[r2SCAN+rVV10] unsupported (001) nanosheet comprising 6 cationic layers of orthorhombic Pca21-Hf0.5Zr0.5O2, polar axis c, Hf and Zr in alternate planes, 1×2 cell, with 2 × (OH⁻ added on the positive face and H⁺ added on the negative face), doped with 1 Ge for Hf per 53 Å² cell, dopants in the outermost cation layer at the polarization's positive face (remark: this method missed its lab check): segregation energy from the film's middle (negative if favorable) = -1.209 eV per Ge